1. low-density amorphous InGaZnO4 (5.53 g/cm³), In atom (bonded to 5 O; 3.30 Å from the defect) at an O vacancy (charge 0; the missing O was bonded to 2 Ga and 3 Zn; nearest metals Zn at 1.7 Å, Ga at 1.7 Å, Ga at 2.3 Å, Zn at 2.4 Å and Zn at 2.5 Å): DFT (r2SCAN) (remark: such values missed their lab check, which had only other elements; a learned potential made the glass) quadrupole coupling C_Q of ¹¹⁵In 164 MHz, field-gradient asymmetry η 0.41